Simulation summary

| formula | case | method | remark | result |
|---|---|---|---|---|
| amorphous Ga-Zn oxide (Ga:Zn = 2:1) | Ga atom (neighbours O at 1.87, 1.91 and 1.94 Å; nearest metal Zn at 2.85 Å; 3.33 Å from the defect) with the most spin in its sphere at an O vacancy holding one H (charge 0; as H on metal; the missing O was bonded to 2 Ga and 2 Zn; nearest metals Zn at 1.9 Å, Ga at 2.0 Å, Zn at 2.4 Å, Ga at 2.4 Å and Zn at 3.4 Å) | HSE06 on r²SCAN geometries | a learned potential made the glass; it may ionize in a larger cell; this form is never the stable one in HSE06 | s contribution to the local spin moment in the PAW sphere 0.151 electrons; p contribution to the atom's net spin in its projector augmented-wave (PAW) sphere 0.080 electrons; l = 2 spin population in the atom's PAW augmentation sphere 0.013 electrons |
| In-Ga-Zn oxide (amorphous, 1:4:1 metal atomic ratio) | O atom (neighbours Ga at 1.85 Å (which has 4 O), Zn at 2.01 Å (4 O), Zn at 2.07 Å (5 O); 3.06 Å from the defect) at an O vacancy holding one H (charge 0; as H on metal; the missing O was bonded to 1 In, 1 Ga and 1 Zn; nearest metals Zn at 2.3 Å, Ga at 2.4 Å, In at 2.6 Å, Ga at 2.9 Å and Zn at 3.1 Å) | r2SCAN | a learned potential made the glass; this form is never the stable one in HSE06 | s contribution to the local spin moment in the PAW sphere 0.011 electrons; p contribution to the atom's net spin in its projector augmented-wave (PAW) sphere 0.101 electrons |
| amorphous In-Ga-Zn oxide (In:Ga:Zn = 1:1:2) | H atom (neighbours Zn at 1.69 Å (which has 3 O), Zn at 1.75 Å (4 O); nearest O at 2.57 and 2.82 Å) at an O vacancy with one H 4.7 Å away (charge 0; as H on metal; the missing O was bonded to 1 In and 2 Zn; the metals nearest to the vacant site are In at 1.6 Å, Zn at 2.2 Å, Zn at 2.4 Å, Zn at 3.1 Å and Ga at 3.4 Å) | r2SCAN | a learned potential made the glass; it may ionize in a larger cell; this form is never the stable one in HSE06 | s contribution to the local spin moment in the PAW sphere 0.004 electrons |
| amorphous In-Zn oxide (In:Zn = 1:5) | O atom (neighbours Zn at 1.87 Å (which has 5 O), Zn at 1.94 Å (4 O), In at 2.19 Å (5 O), In at 2.32 Å (4 O); 4.29 Å from the defect) at an O vacancy holding one H (charge 0; as H on metal; the missing O was bonded to 2 In and 1 Zn; nearest metals Zn at 2.0 Å, In at 2.1 Å, In at 2.6 Å, Zn at 2.8 Å and Zn at 3.0 Å) | LAK on r²SCAN geometries | a learned potential made the glass; it may ionize in a larger cell; this form is never the stable one in HSE06 | s contribution to the local spin moment in the PAW sphere 0.005 electrons; p contribution to the atom's net spin in its projector augmented-wave (PAW) sphere 0.046 electrons |
| InGaZnO4 (amorphous, low density, 4.75 g/cm³) | O atom (neighbours Ga at 1.85 Å (which has 3 O), Ga at 1.90 Å (4 O), Zn at 2.07 Å (4 O); 3.34 Å from the defect) at an O vacancy holding one H (charge 0; as H on metal; the missing O was bonded to 2 In, 1 Ga and 1 Zn; nearest metals In at 1.9 Å, In at 2.5 Å, Zn at 2.6 Å, Ga at 2.9 Å and Zn at 3.4 Å) | HSE06 on r²SCAN geometries | a learned potential made the glass; it may ionize in a larger cell; this form is never the stable one in HSE06 | s contribution to the local spin moment in the PAW sphere 0.011 electrons; p contribution to the atom's net spin in its projector augmented-wave (PAW) sphere 0.044 electrons |
| indium gallium oxide (amorphous, 1 In per 1 Ga) | In atom (neighbours O at 2.15, 2.15, 2.16, 2.19, 2.25 and 2.27 Å; nearest metal Ga at 3.24 Å; 3.62 Å from the defect) at an O vacancy with one H 3.4 Å away (charge 0; as H on metal; the missing O was bonded to 3 In and 1 Ga; the metals nearest to the vacant site are In at 1.6 Å, Ga at 2.2 Å, In at 2.3 Å, In at 3.3 Å and Ga at 3.6 Å) | LAK on r²SCAN geometries | a learned potential made the glass; this form is never the stable one in HSE06 | s contribution to the local spin moment in the PAW sphere 0.001 electrons; p contribution to the atom's net spin in its projector augmented-wave (PAW) sphere 0.001 electrons; l = 2 spin population in the atom's PAW augmentation sphere 0.001 electrons |
| gallium zinc oxide (amorphous, 1 Ga per 2 Zn) | Ga atom (neighbours O at 1.85, 1.90 and 1.92 Å; nearest metal Zn at 2.87 Å; 1.64 Å from the defect) with the most spin in its sphere at an O vacancy (charge +1; the missing O was bonded to 1 Ga and 2 Zn; nearest metals Ga at 1.6 Å, Zn at 1.9 Å, Zn at 2.1 Å, Ga at 2.9 Å and Zn at 3.4 Å) | r2SCAN | a learned potential made the glass; this form is never the stable one in HSE06 | s contribution to the local spin moment in the PAW sphere 0.127 electrons; p contribution to the atom's net spin in its projector augmented-wave (PAW) sphere 0.120 electrons; l = 2 spin population in the atom's PAW augmentation sphere 0.004 electrons |
| In-Ga-Zn oxide (amorphous, 1:2:1 metal atomic ratio) | Zn atom (neighbours O at 1.87, 1.93 and 1.93 Å; nearest metal Ga at 3.13 Å; 2.02 Å from the defect) at an O vacancy with two H 2.4 and 2.7 Å away (charge +1; as H2; the missing O was bonded to 1 In, 1 Ga and 1 Zn; the metals nearest to the vacant site are Ga at 2.0 Å, Zn at 2.0 Å, In at 2.9 Å, Ga at 3.1 Å and Ga at 3.2 Å) | r2SCAN | a learned potential made the glass; this form is never the stable one in HSE06 | s contribution to the local spin moment in the PAW sphere 0.018 electrons; p contribution to the atom's net spin in its projector augmented-wave (PAW) sphere 0.027 electrons; l = 2 spin population in the atom's PAW augmentation sphere 0.012 electrons |
| In-Ga-Zn oxide (amorphous, 5:1:6 metal atomic ratio) | H atom (neighbours Zn at 1.73 Å (which has 3 O), In at 2.06 Å (5 O); nearest O at 2.51 and 2.67 Å) at an O vacancy holding one H (charge 0; as H on metal; the missing O was bonded to 2 In and 2 Zn; nearest metals Zn at 1.9 Å, In at 2.0 Å, In at 2.0 Å, Zn at 2.3 Å and Zn at 3.1 Å) | HSE06 on r²SCAN geometries | a learned potential made the glass; it may ionize in a larger cell; this form is never the stable one in HSE06 | s contribution to the local spin moment in the PAW sphere 0.023 electrons |
| indium zinc oxide (amorphous, 5 In per 1 Zn) | In atom (neighbours O at 2.10, 2.12, 2.16, 2.18 and 2.22 Å; nearest metal In at 3.07 Å; 2.37 Å from the defect) at an O vacancy with one H 3.6 Å away (charge 0; as H on metal; the missing O was bonded to 4 In; the metals nearest to the vacant site are In at 2.0 Å, In at 2.2 Å, In at 2.4 Å, In at 2.5 Å and In at 3.5 Å) | LAK on r²SCAN geometries | a learned potential made the glass; it may ionize in a larger cell; this form is never the stable one in HSE06 | s contribution to the local spin moment in the PAW sphere 0.003 electrons; p contribution to the atom's net spin in its projector augmented-wave (PAW) sphere 0.000 electrons; l = 2 spin population in the atom's PAW augmentation sphere 0.001 electrons |
| amorphous In-Ga-Zn oxide (In:Ga:Zn = 4:1:1) | O atom (neighbours Zn at 1.83 Å (which has 3 O), In at 2.19 Å (6 O), In at 2.25 Å (5 O); 2.84 Å from the defect) at an O vacancy (charge +1; the missing O was bonded to 2 In, 1 Ga and 1 Zn; nearest metals Zn at 1.9 Å, Ga at 2.0 Å, In at 2.5 Å, In at 2.7 Å and Ga at 3.2 Å) | LAK on r²SCAN geometries | a learned potential made the glass; the structure isn't a minimum in HSE06; this form is never the stable one in HSE06 | s contribution to the local spin moment in the PAW sphere 0.003 electrons; p contribution to the atom's net spin in its projector augmented-wave (PAW) sphere 0.059 electrons |
| In-Ga-Zn oxide (amorphous, 1:1:4 metal atomic ratio) | Zn atom (neighbours O at 1.90, 1.95, 2.02 and 2.41 Å; nearest metal Zn at 2.74 Å; 3.15 Å from the defect) at an O vacancy with one H 2.2 Å away (charge 0; as H on metal; the missing O was bonded to 4 Zn; the metals nearest to the vacant site are Zn at 1.5 Å, Zn at 2.3 Å, Zn at 2.9 Å, Zn at 3.1 Å and Zn at 3.2 Å) | HSE06 on r²SCAN geometries | a learned potential made the glass; it may ionize in a larger cell; this form is never the stable one in HSE06 | s contribution to the local spin moment in the PAW sphere 0.009 electrons; p contribution to the atom's net spin in its projector augmented-wave (PAW) sphere 0.007 electrons; l = 2 spin population in the atom's PAW augmentation sphere 0.012 electrons |
| indium gallium oxide (amorphous, 1 In per 2 Ga) | O atom (neighbours Ga at 1.86 Å (which has 4 O), Ga at 1.88 Å (3 O), Ga at 2.00 Å (5 O); 3.51 Å from the defect) at an O vacancy holding one H (charge 0; as H on metal; the missing O was bonded to 2 In and 2 Ga; nearest metals Ga at 1.8 Å, In at 2.0 Å, In at 2.3 Å, Ga at 2.5 Å and Ga at 3.7 Å) | r2SCAN | a learned potential made the glass; it may ionize in a larger cell; this form is never the stable one in HSE06 | s contribution to the local spin moment in the PAW sphere 0.005 electrons; p contribution to the atom's net spin in its projector augmented-wave (PAW) sphere 0.049 electrons |
| indium zinc oxide (amorphous, 1 In per 2 Zn) | O atom (neighbours Zn at 1.89 Å (which has 4 O), Zn at 1.96 Å (3 O), Zn at 1.99 Å (4 O), In at 2.44 Å (6 O); 3.7 Å from the defect) at an O vacancy holding one H (charge 0; as H on metal; the missing O was bonded to 1 In and 3 Zn; nearest metals Zn at 2.0 Å, Zn at 2.3 Å, Zn at 2.3 Å, In at 2.4 Å and Zn at 2.7 Å) | r2SCAN | a learned potential made the glass; it may ionize in a larger cell; this form is never the stable one in HSE06 | s contribution to the local spin moment in the PAW sphere 0.008 electrons; p contribution to the atom's net spin in its projector augmented-wave (PAW) sphere 0.073 electrons |
| amorphous Ga2O3 | Ga atom (neighbours O at 1.83, 1.84 and 1.91 Å; H at 1.58 Å; nearest metal Ga at 3.04 Å; 1.58 Å from the defect) at an O vacancy with one H 3.4 Å away (charge 0; as H on metal; the missing O was bonded to 3 Ga; the metals nearest to the vacant site are Ga at 2.2 Å, Ga at 2.4 Å, Ga at 2.6 Å, Ga at 3.1 Å and Ga at 3.3 Å) | LAK on r²SCAN geometries | a learned potential made the glass; this form is never the stable one in HSE06 | s contribution to the local spin moment in the PAW sphere 0.001 electrons; p contribution to the atom's net spin in its projector augmented-wave (PAW) sphere 0.008 electrons; l = 2 spin population in the atom's PAW augmentation sphere 0.000 electrons |
| In-Ga-Zn oxide (amorphous, 5:1:3 metal atomic ratio) | In atom (neighbours O at 2.06, 2.11, 2.20, 2.28 and 2.60 Å; nearest metal In at 3.23 Å; 2.1 Å from the defect) at an O vacancy holding one H (charge 0; as H on metal; the missing O was bonded to 2 In and 2 Zn; nearest metals Zn at 2.0 Å, In at 2.1 Å, In at 2.1 Å, Zn at 3.2 Å and Zn at 3.5 Å) | r2SCAN | a learned potential made the glass; it may ionize in a larger cell; this form is never the stable one in HSE06 | s contribution to the local spin moment in the PAW sphere 0.038 electrons; p contribution to the atom's net spin in its projector augmented-wave (PAW) sphere 0.024 electrons; l = 2 spin population in the atom's PAW augmentation sphere 0.007 electrons |
| indium zinc oxide (amorphous, 1 In per 1 Zn) | In atom (neighbours O at 2.09, 2.09, 2.11, 2.20 and 2.26 Å; nearest metal Zn at 3.21 Å; 4.7 Å from the defect) at an O vacancy holding one H (charge 0; as H on metal; the missing O was bonded to 3 In; nearest metals In at 2.0 Å, In at 2.3 Å, Zn at 2.8 Å, In at 2.8 Å and Zn at 3.2 Å) | r2SCAN | a learned potential made the glass; it may ionize in a larger cell; this form is never the stable one in HSE06 | s contribution to the local spin moment in the PAW sphere 0.003 electrons; p contribution to the atom's net spin in its projector augmented-wave (PAW) sphere 0.001 electrons; l = 2 spin population in the atom's PAW augmentation sphere 0.001 electrons |
| indium gallium oxide (amorphous, 2 In per 1 Ga) | In atom (neighbours O at 2.05, 2.13, 2.18, 2.25, 2.25 and 2.31 Å; nearest metal In at 2.94 Å; 6.07 Å from the defect) at an O vacancy holding one H (charge 0; as H on metal; the missing O was bonded to 2 In and 2 Ga; nearest metals In at 1.8 Å, Ga at 2.1 Å, In at 2.5 Å, Ga at 2.9 Å and In at 3.0 Å) | LAK on r²SCAN geometries | a learned potential made the glass; it may ionize in a larger cell; this form is never the stable one in HSE06 | s contribution to the local spin moment in the PAW sphere 0.003 electrons; p contribution to the atom's net spin in its projector augmented-wave (PAW) sphere 0.001 electrons; l = 2 spin population in the atom's PAW augmentation sphere 0.000 electrons |
| In-Ga-Zn oxide (amorphous, 1:3:6 metal atomic ratio) | O atom (neighbours Ga at 1.86 Å (which has 4 O), Ga at 1.87 Å (3 O), Zn at 1.96 Å (5 O); 3.31 Å from the defect) at an O vacancy holding one H (charge 0; as H on metal; the missing O was bonded to 1 In, 1 Ga and 1 Zn; nearest metals Ga at 2.1 Å, Zn at 2.2 Å, In at 2.2 Å, Zn at 3.3 Å and Zn at 3.5 Å) | r2SCAN | a learned potential made the glass; it may ionize in a larger cell; this form is never the stable one in HSE06 | s contribution to the local spin moment in the PAW sphere 0.009 electrons; p contribution to the atom's net spin in its projector augmented-wave (PAW) sphere 0.038 electrons |
| In-Ga-Zn oxide (amorphous, 4:2:3 metal atomic ratio) | O atom (neighbours Zn at 1.91 Å (which has 4 O), Zn at 1.97 Å (4 O), In at 2.15 Å (5 O), In at 2.36 Å (6 O); 2.5 Å from the defect) at an O vacancy with one H 3.5 Å away (charge 0; as H on metal; the missing O was bonded to 1 In, 1 Ga and 2 Zn; the metals nearest to the vacant site are In at 1.7 Å, In at 2.2 Å, In at 2.3 Å, Zn at 2.9 Å and Ga at 3.4 Å) | LAK on r²SCAN geometries | a learned potential made the glass; this form is never the stable one in HSE06 | s contribution to the local spin moment in the PAW sphere 0.003 electrons; p contribution to the atom's net spin in its projector augmented-wave (PAW) sphere 0.042 electrons |
| indium gallium oxide (amorphous, 3 In per 1 Ga) | In atom (neighbours O at 2.12, 2.17, 2.18, 2.21, 2.22 and 2.32 Å; nearest metal In at 3.27 Å; 5.33 Å from the defect) at an O vacancy holding one H (charge 0; as H on metal; the missing O was bonded to 2 In and 1 Ga; nearest metals In at 2.0 Å, Ga at 2.2 Å, Ga at 2.9 Å, In at 3.3 Å and In at 3.6 Å) | LAK on r²SCAN geometries | a learned potential made the glass; it may ionize in a larger cell; this form is never the stable one in HSE06 | s contribution to the local spin moment in the PAW sphere 0.008 electrons; p contribution to the atom's net spin in its projector augmented-wave (PAW) sphere 0.002 electrons; l = 2 spin population in the atom's PAW augmentation sphere 0.001 electrons |
| gallium zinc oxide (amorphous, 5 Ga per 1 Zn) | O atom (neighbours Ga at 1.81 Å (which has 4 O), Ga at 1.87 Å (3 O), Ga at 2.12 Å (5 O); 3.41 Å from the defect) at an O vacancy holding one H (charge 0; as H on metal; the missing O was bonded to 2 Ga and 2 Zn; nearest metals Zn at 1.8 Å, Ga at 1.9 Å, Ga at 2.0 Å, Zn at 2.2 Å and Ga at 3.3 Å) | HSE06 on r²SCAN geometries | a learned potential made the glass; it may ionize in a larger cell; this form is never the stable one in HSE06 | s contribution to the local spin moment in the PAW sphere 0.011 electrons; p contribution to the atom's net spin in its projector augmented-wave (PAW) sphere 0.037 electrons |
| In-Ga-Zn oxide (amorphous, 2:3:1 metal atomic ratio) | Ga atom (neighbours O at 1.86, 1.89, 1.93 and 2.17 Å; H at 1.65 Å; nearest metal Ga at 3.16 Å; 1.65 Å from the defect) at an O vacancy holding one H (charge 0; as H on metal; the missing O was bonded to 2 In and 2 Ga; nearest metals Ga at 2.0 Å, Ga at 2.0 Å, In at 2.5 Å, In at 2.5 Å and In at 3.5 Å) | LAK on r²SCAN geometries | a learned potential made the glass; this form is never the stable one in HSE06 | s contribution to the local spin moment in the PAW sphere 0.016 electrons; p contribution to the atom's net spin in its projector augmented-wave (PAW) sphere 0.020 electrons; l = 2 spin population in the atom's PAW augmentation sphere 0.003 electrons |
| In-Ga-Zn oxide (amorphous, 2:1:2 metal atomic ratio) | O atom (neighbours Zn at 1.98 Å (which has 4 O), In at 2.11 Å (6 O), In at 2.14 Å (3 O); 3.4 Å from the defect) at an O vacancy holding one H (charge 0; as H on metal; the missing O was bonded to 2 In and 1 Ga; nearest metals Ga at 1.6 Å, In at 1.7 Å, Ga at 3.3 Å, In at 3.4 Å and Zn at 3.5 Å) | LAK on r²SCAN geometries | a learned potential made the glass; it may ionize in a larger cell; this form is never the stable one in HSE06 | s contribution to the local spin moment in the PAW sphere 0.004 electrons; p contribution to the atom's net spin in its projector augmented-wave (PAW) sphere 0.065 electrons |
| gallium zinc oxide (amorphous, 1 Ga per 5 Zn) | Ga atom (neighbours O at 1.86, 1.91 and 1.93 Å; nearest metal Zn at 3.02 Å; 1.8 Å from the defect) with the most spin in its sphere at an O vacancy holding one H (charge 0; as H on metal; the missing O was bonded to 1 Ga and 2 Zn; nearest metals Ga at 1.8 Å, Zn at 1.9 Å, Zn at 1.9 Å, Zn at 3.2 Å and Zn at 3.3 Å) | HSE06 on r²SCAN geometries | a learned potential made the glass; it may ionize in a larger cell; this form is never the stable one in HSE06 | s contribution to the local spin moment in the PAW sphere 0.182 electrons; p contribution to the atom's net spin in its projector augmented-wave (PAW) sphere 0.111 electrons; l = 2 spin population in the atom's PAW augmentation sphere 0.002 electrons |
| amorphous In-Ga-Zn oxide (In:Ga:Zn = 3:2:1) | H atom (neighbours Ga at 1.57 Å (which has 3 O), Zn at 1.93 Å (4 O); nearest O at 2.43 and 2.63 Å) at an O vacancy with one H 3.4 Å away (charge 0; as H on metal; the missing O was bonded to 1 Ga and 3 Zn; the metals nearest to the vacant site are Zn at 1.7 Å, Ga at 1.8 Å, Zn at 2.0 Å, In at 3.2 Å and Ga at 3.5 Å) | HSE06 on r²SCAN geometries | a learned potential made the glass; this form is never the stable one in HSE06 | s contribution to the local spin moment in the PAW sphere 0.001 electrons |
| In-Ga-Zn oxide (amorphous, 1:3:2 metal atomic ratio) | O atom (neighbours Ga at 1.93 Å (which has 5 O), In at 2.11 Å (5 O), Ga at 2.15 Å (5 O); 2.47 Å from the defect) at an O vacancy with one H 4.2 Å away (charge 0; as H on metal; the missing O was bonded to 2 In and 1 Ga; the metals nearest to the vacant site are Ga at 1.9 Å, Zn at 1.9 Å, Zn at 2.3 Å, In at 3.1 Å and Ga at 3.8 Å) | r2SCAN | a learned potential made the glass; this form is never the stable one in HSE06 | s contribution to the local spin moment in the PAW sphere 0.003 electrons; p contribution to the atom's net spin in its projector augmented-wave (PAW) sphere 0.029 electrons |
| In-Ga-Zn oxide (amorphous, 3:1:1 metal atomic ratio) | O atom (neighbours Ga at 1.90 Å (which has 5 O), Ga at 1.90 Å (4 O), In at 2.09 Å (4 O); 4.33 Å from the defect) at an O vacancy holding one H (charge 0; as H on metal; the missing O was bonded to 1 In and 3 Zn; nearest metals Zn at 2.0 Å, Zn at 2.0 Å, In at 2.2 Å, Zn at 2.8 Å and In at 3.0 Å) | LAK on r²SCAN geometries | a learned potential made the glass; it may ionize in a larger cell; this form is never the stable one in HSE06 | s contribution to the local spin moment in the PAW sphere 0.008 electrons; p contribution to the atom's net spin in its projector augmented-wave (PAW) sphere 0.041 electrons |